Compound  Symmetry  Case  Method  Remark  Result
gallium(III) sulfide  Cm  -  r2SCAN+rVV10 and r2SCAN  -  effective mass of the hole polaron 2.9 m0
LiCu2O2  Pnma  -  r2SCAN+U  -  Weiss constant θ 23 K
AgCuIn2Se4  I-42m  -  HSE06 with spin–orbit coupling  -  Seebeck coefficient S (undoped, DOS scattering, 300 K) -976 uV/K; Seebeck coefficient S (undoped, DOS scattering, 600 K) -478 uV/K; Seebeck coefficient S (undoped, DOS scattering, 900 K) -308 uV/K
Ag4AuZn5  P4/mmm  -  DFT (r2SCAN)  -  main component V_zz of the EFG tensor at Au -2.34 ×10²¹ V/m²; Au quadrupolar asymmetry parameter η_Q 0.00; absolute value of the nuclear quadrupole coupling constant of gold 30.9 MHz; highest NQR transition frequency for Au 15.5 MHz
SrV10O15  Cmce  -  DFT (r2SCAN)  -  Weiss constant θ -284 K
Sc2SnO2  I4/mmm  -  DFT (r2SCAN)  -  luminous transmittance T_lum for a 10 nm thin film 49 %
Sc2Fe6Ge3  P-62m  -  r2SCAN with spin–orbit coupling  -  magnetocrystalline anisotropy coefficient 0.21 MJ/m³; magnetic anisotropy energy (MAE) 0.035 meV per magnetic atom
Ta2Rh2InSb  I-42d  -  HSE06 with spin–orbit coupling  -  a-axis Seebeck coefficient α_a (undoped, T = 600 K) 6 uV/K
Mg2ZrNi9  R-3m  -  r2SCAN with spin–orbit coupling  -  magnetocrystalline anisotropy coefficient -0.45 MJ/m³; magnetic anisotropy energy (MAE) -0.047 meV per magnetic atom
Fe2SeS  P4mm  -  hybrid DFT (HSE06)  -  theoretical direct gap E_g^dir 2.17 eV
K3NaTh2O6  C2/c  thorium-site niobium, site 4e at 0 0.25 0.25, in the growth that favours it most  r2SCAN with HSE06 band edges  -  formation energy (E_F = E_g/2) 0.31 eV
Y3Fe7Ga2  R-3m  -  r2SCAN with spin–orbit coupling  -  magnetocrystalline anisotropy coefficient -0.19 MJ/m³; magnetic anisotropy energy (MAE) -0.032 meV per magnetic atom
PbHgBr4  C2/m  -  r2SCAN+rVV10  -  main component V_zz of the EFG tensor at Hg -5.71 ×10²¹ V/m²; Hg quadrupolar asymmetry parameter η_Q 0.84; absolute value of the nuclear quadrupole coupling constant of mercury 53.5 MHz; highest NQR transition frequency for Hg 29.7 MHz
MoMn2P  Cmcm  -  r2SCAN with spin–orbit coupling  -  magnetocrystalline anisotropy coefficient 0.48 MJ/m³; magnetic anisotropy energy (MAE) 0.078 meV per magnetic atom
Cs2AgSbCl6 double perovskite  Fm-3m  on the r2SCAN+rVV10 structure  G₀W₀@HSE06  -  theoretical direct gap E_g^dir 4.24 eV
LaAgO2  P63/mmc  positive charge carriers (holes)  r2SCAN with spin–orbit coupling  -  largest ratio of power factor to scattering time at 900 K 65 ×10¹⁰ W/(m K² s)
CaY2Pt2  P4/mbm  -  DFT (r2SCAN)  -  main component V_zz of the EFG tensor at Pt -12.1 ×10²¹ V/m²; Pt quadrupolar asymmetry parameter η_Q 0.69
AuHg3Br  R-3m  -  r2SCAN+rVV10  -  main component V_zz of the EFG tensor at Au 22.7 ×10²¹ V/m²; Au quadrupolar asymmetry parameter η_Q 0.00; absolute value of the nuclear quadrupole coupling constant of gold 300 MHz; highest NQR transition frequency for Au 150 MHz; main component V_zz of the EFG tensor at Hg -39.7 ×10²¹ V/m²; Hg quadrupolar asymmetry parameter η_Q 0.26
Ba8IrPt2In  P2/m  -  DFT (r2SCAN)  -  main component V_zz of the EFG tensor at Ir -4.56 ×10²¹ V/m²; Ir quadrupolar asymmetry parameter η_Q 0.87; absolute value of the nuclear quadrupole coupling constant of iridium 90.0 MHz; highest NQR transition frequency for Ir 50.3 MHz; main component V_zz of the EFG tensor at Pt -6.94 ×10²¹ V/m²; Pt quadrupolar asymmetry parameter η_Q 0.56
film of orthorhombic InPO4 (011) on α-CdP2 (100)  -  -  r2SCAN+rVV10  -  work of separation per unit area 0.77 J/m2; interfacial dipole energy 1.91 eV
Be5Te3Se2  I-4m2  -  DFT (r2SCAN)  -  root mean square atomic displacement (Be, ∥ c, 298 K) 0.097 Å; u_rms of Be perpendicular to c at 298 K 0.098 Å; root mean square atomic displacement (Te, ∥ c, 298 K) 0.082 Å; u_rms of Te perpendicular to c at 298 K 0.081 Å; root mean square atomic displacement (Se, ∥ c, 298 K) 0.081 Å; u_rms of Se perpendicular to c at 298 K 0.079 Å
KMgMoCl6  P-31c  -  r2SCAN with spin–orbit coupling  -  m_L(Cl) with spins along the c direction 0.002 μ_B; m_orb(Cl) for M ∥ [1 −1 0] 0.002 μ_B
YP7  P21/c  holes  r2SCAN with spin–orbit coupling  The undoped crystal's own electrons and holes change the coefficient by 10 μV/K or more up to 10¹⁸ per cm³ at 600 K and up to 10¹⁹ at 900 K, and the second set's often at heavier doping and lower temperature too. Those values, of which some even have their sign reversed, hang on the gap, and on giving electrons and holes the same relaxation time. r2SCAN usually makes a gap too narrow. HSE06 gives these bands a gap of 1.14 eV  thermopower S with 1e+18 carriers/cm³ at 900 K -10 uV/K
sodium arsenide  P63/mmc  -  r2SCAN with spin–orbit coupling  The undoped crystal's own electrons and holes change the coefficient by 10 μV/K or more up to 10¹⁸ per cm³ at 600 K and up to 10¹⁹ at 900 K, and the second set's often at heavier doping and lower temperature too. Those values, of which some even have their sign reversed, hang on the gap, and on giving electrons and holes the same relaxation time. r2SCAN usually makes a gap too narrow. HSE06 gives these bands a gap of 0.66 eV  intrinsic S at 300 K -884 uV/K